Computed values

Q: What does r²SCAN+rVV10 give for Mg3CdO2S2 [#5]?
A: The formation energy per atom is -1.92 eV atom⁻¹.

Q: What does LAK give for Pd3Ir3GeSi2 [#174]?
A: The formation energy per atom is -0.44 eV atom⁻¹.

Q: What does MS1 give for Cu4GaAl3 [P4/mmm]?
A: The formation energy per atom is -0.18 eV atom⁻¹.

Q: What does LDA give for KNaAl2Si2 [#99]?
A: The formation energy per atom is -0.12 eV atom⁻¹.

Task: estimate the r²SCAN+D3(BJ)-ATM result for HgB2C8N8 [#164].
Answer: formation energy per atom 0.32 eV atom⁻¹

Q: What does HSE06 give for TaRhAl [Imma]?
A: The formation energy per atom is -0.70 eV atom⁻¹.

Q: What does HSE06 give for C2GeSi7 [#44] (remark: doubtful: it includes the strain energy of another functional's geometry)?
A: The formation energy per atom is 0.31 eV atom⁻¹.

Task: estimate the HSE06 result for Ga8N5P3 [#156].
Answer: formation energy per atom -0.28 eV atom⁻¹

Q: What does LAK give for LiTi2Ir3 [#123] (remark: doubtful: it includes the strain energy of another functional's geometry)?
A: The formation energy per atom is -0.90 eV atom⁻¹.

Task: estimate the PBEsol+D3(BJ) result for Sr2SnO4 [#55].
Answer: formation energy per atom -2.63 eV atom⁻¹

Q: What does r²SCAN give for ZrRuSi [#62]?
A: The formation energy per atom is -0.99 eV atom⁻¹.

Task: estimate the r²SCAN-L result for ReAlPb [#129].
Answer: formation energy per atom 0.19 eV atom⁻¹

Task: estimate the r²SCAN+rVV10 result for HfV2S4Se2 [#164].
Answer: formation energy per atom -1.25 eV atom⁻¹

Q: What does SCAN give for TaTi2N3 [#186] (remark: doubtful: it includes the strain energy of another functional's geometry)?
A: The formation energy per atom is -1.32 eV atom⁻¹.

Task: estimate the BEEF-vdW result for MgSc2CSn [#123].
Answer: formation energy per atom -0.57 eV atom⁻¹

Q: What does r²SCAN give for Cd4PbS5 [#139]?
A: The formation energy per atom is -0.70 eV atom⁻¹.